{"compound": "HfInS2", "space_group": "R-3m", "method": "optB88-vdW", "density of states within about 0.2 eV of the Fermi energy [states/eV per atom]": 0.436, "mean Fermi speed [10⁵ m/s]": 5.847, "shear modulus (VRH average) [GPa]": 11.57, "VRH Young's modulus [GPa]": 31.57, "C11 [GPa]": 94.04, "C12 [GPa]": 30.47}
{"compound": "Pt6MnCr", "space_group": "P4/mmm, No. 123", "method": "WC", "magnetic moment [μ_B/atom]": 0.85}
{"compound": "FeRu2Co2Pt4", "space_group": "Cm", "method": "PET-OMat-S (machine-learned potential)", "lowest optical phonon frequency at Γ (imaginary shown as negative) [cm-1]": 82.49}
{"compound": "IrKS2", "space_group": "R-3m, No. 166", "method": "optB88-vdW", "Debye temperature derived from elastic moduli [K]": 327.2}
{"compound": "CsScH2P2O8", "space_group": "P21/c", "system": "+4.5% uniaxial strain along [100]", "method": "r2SCAN meta-GGA", "remark": "doubtful: two programs disagree under PBEsol", "electron effective mass m* [m0]": 3.71}
{"compound": "Ti2HfB4", "space_group": "Immm, No. 71", "method": "HSE06 hybrid DFT", "bulk modulus B [GPa]": 240}
{"compound": "AlBPSb", "space_group": "Pm, No. 6", "system": "-3% biaxial strain parallel to (001)", "method": "SCAN", "calculated band gap [eV]": 0.00}
{"compound": "Ce3Pt4Ge2Si2", "space_group": "Immm", "system": "at 6 GPa", "method": "HSE06 hybrid DFT", "remark": "doubtful: the cells may be in different spin or electronic states, so their differences needn't come from the stated change", "magnetic moment [μ_B/atom]": 0.28}
{"compound": "Bi4CrTe7", "space_group": "C2/m, No. 12", "system": "-0.8% biaxial strain parallel to (010)", "method": "DFT (PBEsol)", "density of states within about 0.4 eV of the Fermi energy [states/eV per atom]": 0.278, "spin polarisation near the Fermi level [%]": 48.24, "largest on-site spin moment [μB]": 3.498, "strain energy [meV/atom]": 0.796, "average in-plane stress (σxx + σyy)/2 (tensile > 0) [GPa]": -0.480}
{"compound": "CuIr2", "space_group": "P2/m, No. 10", "method": "MACE-MPA-0 (machine-learned potential)", "lowest optical phonon frequency at Γ (imaginary shown as negative) [cm-1]": 69.55}
{"compound": "Pb3Sn2Si3", "space_group": "Amm2, No. 38", "system": "-0.75% biaxial strain parallel to (001)", "method": "DFT (PBEsol)", "calculated band gap [eV]": 0.00}
{"compound": "AuRuTa4", "space_group": "P4/mmm, No. 123", "method": "r2SCAN meta-GGA", "density of states within about 0.2 eV of the Fermi energy [states/eV per atom]": 0.963}
{"compound": "Sc4Sr3O9", "space_group": "R3, No. 146", "method": "HSE06+BSE", "binding energy of the lowest zero-momentum exciton [eV]": 0.812, "lowest optically allowed excitonic transition energy [eV]": 4.375, "589 nm refractive index with excitonic contributions included": 2.027}
{"compound": "ordered HfSn0.5Ge0.5O4", "space_group": "Cmmm, No. 65", "system": "same cell size and shape as Hf2TiGeO8", "method": "MACE-MPA-0 (machine-learned potential)", "bulk modulus B [GPa]": 226}
{"compound": "Au5MgP", "space_group": "P4/mmm, No. 123", "method": "DFT-LDA", "density of states within about 0.2 eV of the Fermi energy [states/eV per atom]": 0.357}
{"compound": "MnPb2Te4", "space_group": "R-3m, No. 166", "method": "rev-vdW-DF2", "magnetic moment [μ_B/atom]": 0.49}
{"compound": "FeNO4", "space_group": "C2, No. 5", "method": "DFT (PBEsol)", "average N-site bond length (4 nearest neighbors) [Å]": 1.374}
{"compound": "PbBiAsS5", "space_group": "P-1", "method": "DFT-LDA", "remark": "doubtful: it includes the strain energy of another functional's geometry", "ΔHf [eV per atom]": -0.29}
{"compound": "SbAsTe3", "space_group": "Pm, No. 6", "system": "Pm ordering, 50% unlike pairs", "method": "Hartree-Fock", "remark": "doubtful: it includes the strain energy of another functional's geometry", "relative energy E_rel (reference: P21/m ordering) [meV/atom]": -13.15}
{"compound": "C6H7NO3", "space_group": "P21/m, No. 11", "system": "at 1.5 GPa", "method": "PET-OMAD-S+D3(BJ) (machine-learned potential)", "lowest optical phonon frequency at Γ (imaginary shown as negative) [cm-1]": 54.58}
{"compound": "ordered Sc2Cd0.5Zn0.5Cu", "space_group": "R-3m, No. 166", "method": "HSE06 hybrid DFT", "volume per atom [Å³/atom]": 19.0}
{"compound": "NbCo6Ti5", "space_group": "Cmmm", "method": "DFT (PBEsol)", "magnetic moment [μ_B/atom]": 0.42}
{"compound": "K3SF", "space_group": "Pm-3m, No. 221", "method": "DFT-LDA", "volume per atom [Å³/atom]": 23.0}
{"compound": "ordered PbZnS0.5Se1.5", "space_group": "R3m, No. 160", "method": "DFT (PBEsol)", "hole eff. mass (directional harmonic avg.) [m0]": 0.527}